| compound | functional | remark | result |
|---|---|---|---|
| melt-quenched amorphous silicon aluminum oxide (Al/(Si+Al) = 0.36) | HSE06 hybrid DFT | a learned potential made the glass | theoretical gap with tail states 5.85 eV |
| melt-quenched amorphous Si–Te–Se (33 at.% Si, 6 at.% Te and 61 at.% Se) | r²SCAN+rVV10 | a learned potential made the glass | density 3.344 g/cm³; Young's modulus 13.0 GPa; mean coordination 2.66; mean bond length 2.312 Å; formation energy -0.358 eV/atom |
| melt-quenched amorphous aluminum silicon oxide (Si/(Al+Si) = 0.11) | r²SCAN+rVV10 | a learned potential made the glass | density 3.051 g/cm³; Young's modulus 148 GPa; mean coordination of the cations 4.54; mean bond length 1.792 Å; formation energy -3.18 eV/atom |
| melt-quenched amorphous AlSiON (23 at.% Al, 14.7 at.% Si, 59.2 at.% O and 3.1 at.% N) | r²SCAN with HSE06's shift | a learned potential made the glass | theoretical Tauc gap 5.82 eV; refractive index at 633 nm 1.624 |
| amorphous Si63C29N8 at 2.668 g/cm³ | r²SCAN with HSE06's shift | a learned potential made the glass; this method failed a lab check: refractive index | refractive index at 633 nm 3.345 |
| melt-quenched amorphous As–Se–S (27 at.% As, 42 at.% Se and 31 at.% S) | r²SCAN with HSE06's shift | a learned potential made the glass; this method failed a lab check: Tauc gap, between like materials | theoretical Tauc gap 1.67 eV |
| melt-quenched amorphous Ge–Te–Se–S (17 at.% Ge, 54 at.% Te, 20 at.% Se and 9 at.% S) | r²SCAN with HSE06's shift | a learned potential made the glass; this method failed a lab check: Tauc gap, between like materials | theoretical Tauc gap 0.804 eV |
| melt-quenched amorphous In-Ga-Zn-O (cation ratio In:Ga:Zn = 37:32:31) | r2SCAN meta-GGA | a learned potential made the glass | static dielectric constant 14.3 |
| melt-quenched amorphous In-Sn-Zn-O (cation ratio In:Sn:Zn = 45:35:20) | r2SCAN meta-GGA | a learned potential made the glass | static dielectric constant 15.1 |
| amorphous Ta56Si44 oxide | r2SCAN meta-GGA | a learned potential made the glass | static dielectric constant 9.14 |
| melt-quenched amorphous silicon phosphorus oxide (P/(Si+P) = 0.09) | r2SCAN meta-GGA | a learned potential made the glass | static dielectric constant 3.86 |
| amorphous Ge20P14Te59S7 | r²SCAN+rVV10 | a learned potential made the glass | density 4.968 g/cm³; Young's modulus 21.7 GPa; mean coordination 2.59; mean bond length 2.578 Å; formation energy 0.0648 eV/atom |